According to HSE06, a (10$\bar{1}$1)-oriented Pt$_6$CaB$_2$ surface (P6/mmm) (10.8 Å film) has a calculated E$_g$ of 0.0 eV.
At the HSE06 level, Mg on the In site ($\mathrm{Mg_{In}}$) in InPd$_3$ (Pmmn) (1 in 8) shows a ΔE$_{sub}$ of 0.1 eV.
At the r2SCAN+rVV10+SOC level, a two-dimensional structure of 14H polytype of lead diiodide (1 layer) shows a conduction band minimum below the vacuum level of 4.3 eV.
At the PET-OMat-S (machine-learned potential) level, InAg$_2$Se$_2$S (Cc) shows a ΔH$_f$ of -0.3 eV/atom.
At the r²SCAN level, a (1 1 0)-oriented MoTiN surface (I4$_1$md) (4.4 Å film) shows a specific surface energy of 2.9 J m-2.
According to r2SCAN+rVV10, Ga on the Ge site ($\mathrm{Ga_{Ge}}$) in Al$_2$SrGe$_2$O$_8$ (P$\bar{3}$) (12.5% Ga) has a M$_{tot}$ per cell of 1 μ_B and a maximum spin magnetic moment on a single atom of 0.651 μ_B.
At the SOGGA level, a (1 1 0)-oriented Ru$_5$Nb$_2$Ti$_3$ surface (P4/mmm) (6.5 Å film) (remark: doubtful: it includes the strain energy of another functional's geometry) shows a specific surface energy of 2.8 J m-2.
At the LDA level, Sb on the Nb site ($\mathrm{Sb_{Nb}}$) in A15 niobium-germanium (1 in 24) shows a density of states within about 0.4 eV of the Fermi energy of 0.866 states/eV per atom.
At the HSE06 level, a (1 0 0)-oriented PdRbCsSe$_2$ surface (Imm2) (15.3 Å film) shows an E$_{vac}$ − E$_{VBM}$ of 2.6 eV.
At the r2SCAN+D3(BJ)-ATM level, a neutral In vacancy defect ($\mathrm{Vac_{In}}$) (site 6 of 6) in ordered In$_{0.75}$Ga$_{0.125}$Al$_{0.125}$N (Cm) (32-atom cell) shows a M$_{tot}$ per cell of 3 μ_B and a maximum spin magnetic moment on a single atom of 0.680 μ_B.
According to r²SCAN, a neutral Mg vacancy defect ($\mathrm{Vac_{Mg}}$) in Pd$_6$MnMg (I4mm) (32-atom cell) has a mean outward displacement of first-shell atoms from the defect site of -0.031 Å and a largest atomic shift in the host crystal of 0.039 Å.
At the HSE06 level, a neutral F vacancy defect ($\mathrm{Vac_{F}}$) in AgAuF$_6$ (P312) (24-atom cell) shows a calculated largest energy gap near the Fermi level of 1.413 eV, a calculated highest occupied to lowest unoccupied eigenvalue gap of 1.413 eV, a M$_{tot}$ per cell of 1 μ_B and a maximum spin magnetic moment on a single atom of 0.547 μ_B.
According to SCAN+rVV10, a (0 1 0)-oriented zinc(II) selenide surface (Pmmn) (12.3 Å film) has a calculated E$_g$ of 2.1 eV. In experiments on bulk ZnSe (phase not stated), the band gap is 2.8 eV (77 K).
According to GGA-PBEsol, a neutral Au antisite on the Ge site ($\mathrm{Au_{Ge}}$) (next to 2 Au and 1 Ge) in Au$_5$Ba$_4$Ge$_3$ (Cm) (36-atom cell) has a density of states within about 0.4 eV of the Fermi energy of 0.427 states/eV per atom.
According to r²SCAN, a (11$\bar{2}$0)-oriented Zn$_2$AuY$_3$ surface (P$\bar{3}$m1) (5.0 Å film) has a specific surface energy of 1.1 J m-2.
According to r²SCAN, Cd on the Pt site ($\mathrm{Cd_{Pt}}$) in pyrite platinum pernitride (1 in 16) has a cell parameter a of 4.846 Å, a ⟨d⟩ from the doped site to its 6 NNs of 2.207 Å and an atomic volume change ΔΩ/Ω$_0$ of 1.611 %.